1. V (Fddd): r2SCAN hyperbolic spectral bandwidth Δ(ħω) 0.00 eV, avg. Im ε_inter for λ from 800 to 2500 nm 36
2. Ca3Si2N2 (#11): r2SCAN single-crystal elastic constant C46 -4.6 GPa